Computed values

Q: What does revPBE give for a two-dimensional crystal of Ge3H (fluorine replacing the outermost hydrogen)?
A: The ionization energy is 7.07 eV.